## clean InAs(001)-(2×4)β2, reaction In(CH3)3(g) → In(CH3)2* + CH3* (dissociative adsorption; In(CH3)2 goes to the As atom and CH3 to the In atom) at a threefold atom at the trench's edge and the dimer atom that it bears (bare In and bare As), 2.96 nm² cell
r2SCAN+rVV10 results
product-state bond length of the newly formed In–As bond: 2.61 Å
product-state bond length of the newly formed C–In bond: 2.19 Å